At the DFT-r2SCAN level, Co₂MoTi₃Si₃(010) surface (No. 38) (21.5 Å thick layer) shows a surface formation energy of 2.74 J/m².